With transition-state theory on rev-vdW-DF2//r2SCAN+rVV10, we obtain for tricarbonyl(trimethylenemethane)ruthenium adsorbed on a full inhibitor layer of 2,2,6,6-tetramethyl-3,5-heptanedione (enol) (bound by Hthd → C11H19O2* + ½ H2; 1.7 per nm²), less one molecule per cell, on bare TiN(100) (1.78 nm² cell) (remark: not checked against measurements; its electronic state is in doubt; with estimated vibrations) an Arrhenius parameter E_a of molecular desorption at 250 °C of 0.99 eV, a log10[k_des,mol (s⁻¹)] at 150 °C of 7.9, a log10[k_des,mol (s⁻¹)] at 250 °C of 10.2 and a log10[k_des,mol (s⁻¹)] at 350 °C of 11.7.
Calculations on the reaction [C6H6N]* + GaCl3 → Cl* + [C6H6N]GaCl2 at a full inhibitor layer of aniline (bound by aniline + OH* → C6H6N* + H2O; 4.2 per nm²) on amorphous HfO2 with 6.7 OH per 100 Å² of surface (at a gas pressure of 10 Pa, in a 1.19 nm² simulation cell) with transition-state theory on r2SCAN+rVV10 (remark: not checked against measurements; from a constrained structure, not a true saddle; in the adsorbed product the ligand only bridges to the surface; one patch of a glass that a learned potential made; the top may be a constrained point on the way into the layer; with estimated vibrations) yield a log k_b (base 10, backward reaction, s⁻¹) at 250 °C of 1.7.